Calculated properties

When Au substituting for V in C15 TaV2 in Fd-3m (1 in 16) is calculated with OFR2, the average DOS within approximately ±0.4 eV of the Fermi level is 0.769 states/eV per atom.
When In4Se5S3 in Cm is calculated with HSE06+D3(BJ) (remark: doubtful), the orientationally averaged effective hole mass (harmonic average) is 0.499 mₑ.